At the r2SCAN meta-GGA level, Ta7Ca6N14 (P6_3/m) shows a ratio of the second-greatest to the greatest of the three principal plasma energies of 1, a share of sunlight that a flat surface absorbs of 74 %, a transmittance of daylight through a film 200 nm thick of 8 %, a plasmonic quality −ε1/ε2 at 555 nm of 0.00, a reflectance at 555 nm of 25 % and a contrast of the reflectance between polarisations at 555 nm of 5 points. At the r2SCAN+rVV10 level, chalcopyrite ZnSnN2 (I-42d) shows a volume of 13.4 Å³/atom.